First-principles data

Calculations on a surface Al atom (bonded to 3 O, and to Cl of the adsorbate; 0.7 Å above the adsorbate-free surface's top heavy atom) beside intact adsorbed WOCl4 on bare α-Al2O3 (0001) substrate (surface coverage 0.73 nm⁻²) with r²SCAN ΔSCF on r²SCAN+rVV10 geometries (remark: its lab check passed, but had no case like this; partly dissociated, with a bond stretched by over 18%; at best metastable, as a reacted form is lower; a bond of the surface opens) yield a binding energy offset of the aluminum 2p3/2 photoemission peak from the substrate's own peak of 0.63 eV, an initial-state part of BE(Al 2p3/2) − BE(substrate Al 2p3/2) of 0.46 eV and a final-state component of the Al 2p3/2 CLS (referenced to the substrate line) of 0.17 eV.
With PBEsol ΔSCF on r²SCAN+rVV10 geometries, we obtain for a surface Al atom (bonded to 3 N, and to Cl of the adsorbate; level with the adsorbate-free surface's top heavy atom; one of 2 alike) beside reacted Si2Cl6 (split into Cl4Si2 (on Al and N) and 2 × Cl (on Al)) on bare AlN (10-10) substrate (surface coverage 1.08 nm⁻²) (remark: its lab check passed, but had no case like this; other products may be lower) a binding energy offset of the aluminum 2p3/2 photoemission peak from the substrate's own peak of 1.61 eV.